Within RPBE on rescaled r2SCAN geometries, interstitial P diffusion in cubic Pd (Fm-3m) (remark: not checked against measurements; run without spin, though r2SCAN would give the crystal moments) is found to have a classical energy barrier to three-dimensional migration (no ZPE) of 1.27 eV and a migration energy Em for three-dimensional diffusion including r2SCAN ZPE of 1.24 eV.